Simulation summary

| Formula | Symmetry | Case | measured | Method | Remark | Result |
|---|---|---|---|---|---|---|
| InSeCl7 | #1 | - | - | PET-MAD-S 1.6+D3(BJ) (machine-learned potential) | - | shear modulus (VRH average) 5.85 GPa; VRH-averaged elastic modulus E 14.81 GPa; ν_VRH 0.266 |
| Mg2CuInSe4 | I-4 | at 6 GPa | - | r²SCAN | - | harmonic mean of the directional hole effective masses 0.663 m_0 |
| strontium molybdenum oxide (SrMoO4) | #140 | - | SrMoO4 (I41/a): refractive index = 1.91 (at 589 nm) | HSE06+BSE | - | lowest direct exciton binding energy 1.512 eV; E_opt (first bright exciton) 3.423 eV; n(589 nm) with excitonic effects 2.016 |
| vanadium bromide (VBr3) | - | 2D slab, with the lattice vectors of VCl3 | - | r²SCAN | doubtful: the cells may be in different spin or electronic states, so their differences needn't come from the stated change | largest on-site spin moment 1.889 μ_B |
| Fe2Ag3Ge | P63/mmc | - | - | PBEsol+DMFT | - | largest long-lived d-shell local moment in the paramagnetic state 2.851 μ_B; largest instantaneous d-shell magnetic moment 2.919 μ_B |
| tungsten titanium iridium oxide (WTi2IrO8) | #35 | 20 GPa | - | r²SCAN | - | V/N 10.1 Å³/atom |
| Cu2TiSe2Te | #44 | - | - | r²SCANh | - | calculated min. direct gap 1.370 eV |
| Zr2TaMoGe2 | Pmc21 | - | - | PET-OMat-S (machine-learned potential) | - | shear modulus (VRH average) 94.46 GPa; VRH-averaged elastic modulus E 236.0 GPa; ν_VRH 0.249; speed of sound (longitudinal, polycrystalline) 5.536 km/s; vt (polycrystal) 3.199 km/s; Debye temperature from elastic constants 402.5 K |
| alpha-SnS | - | biaxially strained by -0.8% in the (001) plane | unstrained SnS (orthorhombic, Pnma): smallest direct gap = 1.3 eV (approximate) | TASK | - | calculated min. direct gap 2.176 eV |
| hexagonal GaP | - | 6 GPa | GaP (F-43m) at ambient pressure: electron mass = 0.254 m_e | LDA | - | effective mass of electrons 0.31 m_0 |
| intermetallic Ba3Al2In4 | #12 | with the lattice vectors of Sr3Al2In4 | - | HSE06 | - | calculated band gap 0.00 eV |
| Zn8SeTe7 | #25 | shear strain of +3.6% between the [100] and [001] directions | - | PBEsol | - | median optical transition energy 4.454 eV; E_strained − E_unstrained 3.635 meV atom⁻¹; stress in shear 1.199 GPa |